Computed values

We ran diffusion Monte Carlo on cohesion (with LDA's fixed nodes, against r2SCAN) on KSbTeO₆ (Imma) and found that its DMC correction to the cohesive energy is -0.14 eV per atom.

When PbSb2O6-type CaSb2O6 (P-31m) is calculated with diffusion Monte Carlo on cohesion (with LDA's fixed nodes, against r2SCAN), the DMC correction to the cohesive energy is 0.10 eV per atom.

We ran diffusion Monte Carlo on cohesion (with LDA's fixed nodes, against r2SCAN) on SiC4H8Br4 (P21/m) and found that its DMC correction to the cohesive energy is 0.02 eV per atom.

When layered antiperovskite Li₇O₂Br₃ is calculated with diffusion Monte Carlo on cohesion (with LDA's fixed nodes, against r2SCAN), the DMC correction to the cohesive energy is 0.08 eV per atom.

When LiBaBO3 (P21/c) is calculated with diffusion Monte Carlo on cohesion (with LDA's fixed nodes, against r2SCAN), the DMC correction to the cohesive energy is -0.07 eV per atom.

We ran diffusion Monte Carlo on cohesion (with LDA's fixed nodes, against r2SCAN+rVV10) on P (phosphorus) (C2/m) and found that its DMC correction to the cohesive energy is -0.17 eV per atom.

When double perovskite Ca₂ScSbO₆ is calculated with diffusion Monte Carlo on cohesion (with LDA's fixed nodes, against r2SCAN), the DMC correction to the cohesive energy is 0.02 eV per atom.

When Sr₃(BO₃)P (P6₃/mmc) is calculated with diffusion Monte Carlo on cohesion (with LDA's fixed nodes, against r2SCAN), the DMC correction to the cohesive energy is -0.12 eV per atom.

When Ba₃Al₂P₄ (Pnma) is calculated with diffusion Monte Carlo on cohesion (with LDA's fixed nodes, against r2SCAN), the DMC correction to the cohesive energy is -0.08 eV per atom.

When thortveitite-type yttrium pyrosilicate is calculated with diffusion Monte Carlo on cohesion (with LDA's fixed nodes, against r2SCAN), the DMC correction to the cohesive energy is 0.08 eV per atom.

We ran diffusion Monte Carlo on cohesion (with LDA's fixed nodes, against r2SCAN) on Ba₂NBr (R3̄m) and found that its DMC correction to the cohesive energy is 0.02 eV per atom.

When K₂TeI₆ (potassium hexaiodotellurate) (P2₁/c) is calculated with diffusion Monte Carlo on cohesion (with LDA's fixed nodes, against r2SCAN+rVV10), the DMC correction to the cohesive energy is -0.12 eV per atom.